{"compound": "freestanding ZrO2 membrane with (-101) faces and 7 cation layers, derived from the monoclinic P21/c polymorph", "system": "clean surface", "method": "r2SCAN+rVV10", "remark": "not checked against measurements", "surface energy σ (mean of both faces) [J/m^2]": 1.64, "E_rel (reference: bulk monoclinic P21/c) [meV per cation]": 517.0, "abs(E_vac(top face) − E_vac(bottom face)) [eV]": 0.00}
{"compound": "freestanding Hf0.5Zr0.5O2 membrane with (001) faces and 6 cation layers, derived from the monoclinic P21/c polymorph", "system": "interleaved Hf and Zr planes, each face modified by 2 replacement(s) of one O with 2 F per 27 Å² cell", "method": "r2SCAN on r2SCAN+rVV10 geometries", "remark": "not checked against measurements", "surface energy σ (mean of both faces, relative to the crystal and free HF and H2O at 0 K) [J/m^2]": -1.10, "formation energy relative to bulk monoclinic P21/c and gas-phase HF and H2O at 0 K [meV per cation]": -303.5, "energy of the uncleaved crystal above the bulk monoclinic phase (space group P21/c) [meV per cation]": 0.3, "reaction energy ΔE_r of the pristine film with HF, releasing H2O, per O replaced by 2 F (negative if favourable) [eV]": -2.298, "abs(E_vac(top face) − E_vac(bottom face)) [eV]": 0.02}
{"compound": "isolated HfO2(100) slab of 8 cation layers cleaved from the bulk polar orthorhombic Pmn21 phase", "system": "hkl relative to a 3.4 Å × 5.1 Å × 3.8 Å cell, unpassivated", "method": "LDA on r2SCAN+rVV10 geometries", "remark": "not checked against measurements", "surface energy σ (mean of both faces) [J/m^2]": 2.06, "E_rel (reference: bulk monoclinic P21/c) [meV per cation]": 726.4, "energy of the uncleaved crystal above the bulk monoclinic phase (space group P21/c) [meV per cation]": 101.0, "abs(E_vac(top face) − E_vac(bottom face)) [eV]": 0.01}
{"compound": "free-standing slab model of the anatase (I41/amd) TiO2 (112) surface containing 6 cation layers", "system": "O → 2 F substitution, 1 per 29 Å² on each side", "method": "r2SCAN on r2SCAN+rVV10 geometries", "remark": "not checked against measurements", "surface energy σ (mean of both faces, relative to the crystal and free HF and H2O at 0 K) [J/m^2]": 0.08, "reaction energy ΔE_r of the pristine film with HF, releasing H2O, per O replaced by 2 F (negative if favourable) [eV]": -1.655, "abs(E_vac(top face) − E_vac(bottom face)) [eV]": 0.01}